Simulation summary

crystal  space group  system  theory  remark  result
reaction AlH3(N(CH3)3)* → AlH2(N(CH3)3)* + H* on Al-terminated Al3Ti(110) precovered with 6.4 I per nm²  -  surface cell area 1.4 nm²  RPBE//rev-vdW-DF2  the layer has a lower arrangement that the search missed; any barrier to entering the layer is left out  transition-state energy relative to the gas-phase reactant 0.36 eV
HfZrO4  Pc  W on Hf's site next to interstitial H, net spin 1 μB at charge 0 and 2 μB at charge -1, in a metastable form at charge 0  DD-r²SCAN  -  acceptor level (-/0) above Ev 4.21 eV; acceptor level (-/0) below Ec 2.12 eV